DFT results

When monoclinic AgScW$_{2}$O$_{8}$ [C2/c] is calculated with r²SCAN, the strongest infrared line is 758 cm-1, the strongest infrared line's intensity is 2995 km/mol, the total infrared intensity is 14547 km/mol and the highest polar longitudinal frequency is 912 cm-1.